Simulation summary

compound & system & functional & remark & Bader atomic charge q(O) in the electronic ground state [e] & net Bader charge of the core-ionized oxygen atom, core-hole charge included [e] & Bader electrons gained by the adsorbate upon core-hole creation (overestimates the charge transfer) \\
\hline
SiO2(101) (α-cristobalite, single SiOH: 4.9 nm⁻²) & O atom (in Cl3H2HfO3Sn; bonded to H, Sn and Hf) of the adsorbed product of the step Sn-O-H* + HfCl4 → Sn-O-HfCl3* + HCl (earlier: SnCl4 binds at O-H and loses Cl as HCl, then H2O replaces the grafted group's Cl with OH, releasing HCl (three times)), coverage 0.61 per nm² & r2SCAN on r2SCAN+rVV10 geometries & the product may have lower forms & -1.32 & -0.96 & 0.13 \\